Simulation summary

Within r2SCAN ΔSCF on r2SCAN+rVV10 geometries, a surface Mo atom (bonded to 10 Mo, and to 3 C of the adsorbate; level with the adsorbate-free surface's top heavy atom) beside intact adsorbed PhSH on clean Mo(110) (surface coverage 0.89 nm⁻²) (remark: its lab check passed, but had no case like this; at best metastable, as a reacted form is lower) is found to have a core-level Mo 3d5/2 binding energy (from the Fermi level, calibrated to one measured line) of 227.69 eV, a core-level Mo 3d5/2 binding-energy shift (relative to the substrate's own line) of -0.21 eV, an initial-state part of the Mo 3d5/2 shift (relative to the substrate's own line) of -0.15 eV and a final-state (screening) part of the Mo 3d5/2 shift (relative to the substrate's own line) of -0.06 eV.
Within PBEsol ΔSCF on r2SCAN+rVV10 geometries, a Mo atom (bonded to 5 Cl, and to 2 W of the surface) of intact adsorbed MoCl5 on bare W(110) (coverage 0.88 per nm²) (remark: its lab check passed, but had no case like this; may be in another magnetic state; its calibration, in a metal, may not carry over; at best metastable, as a reacted form is lower; less sure for a transition metal in a compound) is found to have a core-level Mo 3d5/2 binding energy (from the Fermi level, calibrated to one measured line) of 227.93 eV.